Simulation summary

r²SCAN gives a Ti(Zr) (q = 0) center in Zr2Ti3N5 (space group C2/m) (supercell of 30 atoms) a density of states within about 0.4 eV of the Fermi energy of 0.408 states/eV per atom.
PET-MAD-S 1.6 (machine-learned potential) gives In3NPAs (space group P3m1) an arithmetic mean of the Voigt and Reuss shear moduli of 30.59 GPa, an E_Hill of 80.71 GPa, an elastic constant C11 of 116.6 GPa, an elastic constant C12 of 50.61 GPa, an elastic constant C13 of 47.00 GPa and an elastic constant C33 of 150.5 GPa.
PBEsol+D3(BJ) predicts that cubic vacancy-ordered double perovskite Rb2SnI6 (remark: doubtful) has an elastic constant C44 of 14.95 GPa.
GGA-PBE gives the (10-10) surface of HfZr2N3 (space group P-3m1) (8.3 Å film) an E_vac − E_F of 3.79 eV.
PET-OMat-S (machine-learned potential) gives a neutral Cu-on-Ga antisite in LiCuGa2S4 (space group I-42m) (32-atom cell, from the pure elements) a formation energy E_f of 2.00 eV.
GGA-PBEsol gives a (110)-oriented surface of B2 FeRh (8.4-Å-thick slab) an E_vac − E_F of 4.95 eV.
DFT-LDA predicts that KRbAgAlF6 (space group F-43m) has a volume per atom of 14.1 Å^3/atom.
r²SCAN predicts that a neutral O vacancy in spinel Zn2SnO4 (space group Fd-3m) (28-atom cell, from the pure elements) has a formation energy E_f of 2.97 eV.
GGA-PBE predicts that a (110)-oriented surface of CoPtNiAl3 (space group C2/m) (4.9-Å-thick slab) has an E_vac − E_F of 4.59 eV.
r²SCAN gives a (11-20)-oriented surface of GaAl2PAs2 (space group P3m1) (5.9-Å-thick slab) (remark: doubtful: it includes the strain energy of another functional's geometry) a γ_surf of 0.91 J/m².
r²SCAN gives a Pb(Sb) center in skutterudite RhSb3 (with 4.17% lead) a unit cell dimension a of 9.330 Å, an average of the 4 shortest interatomic distances from the doping site of 2.849 Å and an atomic volume change ΔΩ/Ω_0 of 0.599 %.
r²SCAN predicts that Cd3SeS2 (space group Imm2) has a volume per atom of 26.5 Å^3/atom.
PW91 predicts that the (11-20) surface of InGaNAs (space group R3m) (7.4 Å film) (remark: doubtful: the cell's symmetry or starting geometry may have kept it from a lower structure) has a calculated energy gap of 0.21 eV.
GGA-PBEsol predicts that a Fe(Co) center in HfCoNiSi2 (space group I-4m2) (substitution level 1/5) has a density of states within about 0.4 eV of the Fermi energy of 0.649 states/eV per atom.
GGA-PBE predicts that a (010)-oriented surface of marcasite-type FeSe2 (space group Pnnm) (14.5-Å-thick slab) (remark: doubtful) has an EA of 4.88 eV.
GGA-PBEsol gives a (100)-oriented surface of ZrTiGeSi3 (space group C2) (4.3-Å-thick slab) a density of states within about 0.2 eV of the Fermi energy of 0.502 states/eV per atom.
RPBE gives a (10-10)-oriented surface of trigonal K2GeF6 (4.9-Å-thick slab) an EA of 0.53 eV.
r²SCAN gives the (11-20) surface of CoFe (space group P-6m2) (7.4 Å film) (remark: doubtful) an E_vac − E_F of 4.53 eV.
GGA-PBE predicts that a (110)-oriented surface of zincblende GaN (space group F-43m) (6.4-Å-thick slab) has an ionization energy of 5.79 eV. Measurements on GaN (P63mc) find an ionisation energy of 7.5 eV (p-type; sum of electron affinity and band gap).
GGA-PBE gives a (100)-oriented surface of TiPtSiGe (space group Pmn21) (7.3-Å-thick slab) a density of states within about 0.2 eV of the Fermi energy of 0.744 states/eV per atom.
r²SCAN predicts that a (001)-oriented surface of MnP-type PdGe (space group Pnma) (9.3-Å-thick slab) (remark: doubtful: it includes the strain energy of another functional's geometry) has a γ_surf of 1.32 J/m².
r²SCAN gives Ti substituting for W in W2C (space group P-31m) (16.7% Ti) a density of states within about 0.4 eV of the Fermi energy of 0.413 states/eV per atom.
WC predicts that Sr2HfTiO6 (space group P4/mmm) (remark: doubtful: it includes the strain energy of another functional's geometry) has a formation energy per atom of -3.45 eV atom⁻¹.
DFT-LDA predicts that a neutral Te-on-W antisite in TaWS3Te (space group P3m1) (24-atom cell, from the pure elements) (remark: doubtful: it includes the strain energy of another functional's geometry) has a formation energy E_f of 3.97 eV.